DFT results

With DFT-r2SCAN, we obtain for rhombohedral AlGeO2 in R-3m, rhombohedral a magnetization M of 0.00 μB/atom. With DFT-r2SCAN, we obtain for the (110) surface plane of tetragonal Sc2NiAg in P4/mmm, tetragonal (spin polarisation off) a surface energy σ of 1.26 J/m2. With DFT-r2SCAN, we obtain for the (10-14) surface plane of trigonal YRh3In2 in P-3m1, trigonal a surface energy σ of 1.31 J/m2. With DFT-r2SCAN, we obtain for orthorhombic Na2MnAs2 in Ibam, orthorhombic a K_0 of 29 GPa. Calculations on the (21-30) surface plane of NiAs-type PtSn in P63/mmc, hexagonal with DFT-r2SCAN yield a surface energy σ of 1.12 J/m2. Calculations on Be2GeO4 in R-3 with DFT-HSE06 yield a calculated bandgap energy of 6.22 eV. With DFT-r2SCAN, we obtain for tetragonal Ni5Ir4 in I4/mmm, tetragonal a formation enthalpy of 0.06 eV/atom. Calculations on rhombohedral ZnInAsSe in R3m, rhombohedral with r2SCAN+rVV10 yield an ionisation energy of a hydrogen-like donor of 5.9 meV, a donor Bohr radius of 99.4 Å and a static dielectric constant for point-charge screening of 12.4.